Calculated properties

Task: estimate the HSE06+D3 result for C12H10Cl2HgN2O4 (P-1) (-4.5% biaxial strain in the (001) plane).
Answer: calculated band gap 3.7 eV

Q: What does r2SCAN give for ordered In₂Se₀.₅S₀.₅ (Amm2) ((001) in-plane biaxial strain of +1.5%, no out-of-plane cell relaxation)?
A: The density of states within about 0.2 eV of the Fermi level is 0.210 states/eV per atom, the energy relative to the unstrained cell is 2.856 meV/atom and the mean in-plane stress, positive in tension is 1.121 GPa.